{"formula": "Si(100)-2×1 surface saturated with H–Si–Si–OH dimers, all oriented the same way within a row", "case": "Si atom (in a molecule with no bond to the surface; bonded to N and 3 C) of intact adsorbed SiMe3(NMe2), 0.85 nm⁻² coverage", "xc": "r2SCAN on r2SCAN+rVV10 geometries", "ground-state QTAIM charge of Si [e]": 2.85, "Bader charge on Si in the core-hole state, including the charge of the hole [e]": 2.11, "Bader electron gain ΔN of the adsorbate in response to core ionization (overestimates the transferred charge)": 0.07}
{"formula": "4H-SiC", "case": "nearest-neighbor Al_Si–V_C pair, 4H polytype, charge +1, on the C site with 4 Si at 1.89 Å and the Si site with 4 C at 1.88 to 1.89 Å, atom: Si with 3 C at 1.86 Å, 2.0 Å from the defect", "xc": "r2SCAN meta-GGA", "remark": "the vacancy's electrons may be shared out unevenly", "Si Bader charge q (ground state) [e]": 2.14, "Δq_Bader(Si) relative to the pristine bulk [e]": -0.59}
{"formula": "Ru(0001), with a quarter layer of O in hcp hollows (2×2)", "case": "Si atom (bonded to 2 N and 2 C) of intact adsorbed SiMe2(NMe2)2, coverage 0.99 per nm²", "xc": "r2SCAN on r2SCAN+rVV10 geometries", "ground-state QTAIM charge of Si [e]": 2.94}
{"formula": "amorphous SiO2 with 4.1 OH per nm²", "case": "Si atom (in Cl3Si; bonded to 3 Cl, and to O of the surface) of the adsorbed product of the step O-H* + Si(nPr)Cl3 → O-SiCl3* + C3H8, coverage 0.69 per nm²", "xc": "r2SCAN on r2SCAN+rVV10 geometries", "remark": "one small patch, and a learned potential made the glass; the surface is metastable, as it has a lower form; the product may have lower forms", "ground-state QTAIM charge of Si [e]": 3.00, "Bader charge on Si in the core-hole state, including the charge of the hole [e]": 2.68, "Bader electron gain ΔN of the adsorbate in response to core ionization (overestimates the transferred charge)": 0.22}
{"formula": "bare monoclinic ZrO2(-111)", "case": "Si atom (in SiH3; bonded to 3 H, and to O of the surface) of reacted SiH4 (split into SiH3 (on O) and H (on Zr)), coverage 0.75 per nm²", "xc": "r2SCAN on r2SCAN+rVV10 geometries", "remark": "other products may be lower", "ground-state QTAIM charge of Si [e]": 2.77, "Bader charge on Si in the core-hole state, including the charge of the hole [e]": 2.17, "Bader electron gain ΔN of the adsorbate in response to core ionization (overestimates the transferred charge)": 0.33}
{"formula": "pristine (0001) facet of β-phase Si3N4", "case": "Si atom (bonded to 4 Cl, and to N of the surface) of intact adsorbed SiCl4, 0.67 nm⁻² coverage", "xc": "r2SCAN on r2SCAN+rVV10 geometries", "remark": "the surface is metastable, as it has a lower form; at best metastable, as a reacted form is lower", "ground-state QTAIM charge of Si [e]": 2.85}
{"formula": "bare CoSi2(111) slab whose topmost trilayer is Si–Co–Si", "case": "surface Si atom (bonded to 3 Co and 3 Si, and to O of the adsorbate; 0.1 Å below the adsorbate-free surface's top heavy atom) beside intact adsorbed HCOOH, 0.91 nm⁻² coverage", "xc": "r2SCAN on r2SCAN+rVV10 geometries", "remark": "at best metastable, as a reacted form is lower", "ground-state QTAIM charge of Si [e]": 0.93, "Bader charge on Si in the core-hole state, including the charge of the hole [e]": 0.11}
{"formula": "bare, unpassivated (110) NiAl", "case": "Si atom (bonded to 2 Cl, and to 2 Ni of the surface) of intact adsorbed SiCl2, 1.08 nm⁻² coverage", "xc": "r2SCAN on r2SCAN+rVV10 geometries", "ground-state QTAIM charge of Si [e]": 1.41, "Bader charge on Si in the core-hole state, including the charge of the hole [e]": 0.54, "Bader electron gain ΔN of the adsorbate in response to core ionization (overestimates the transferred charge)": 1.44}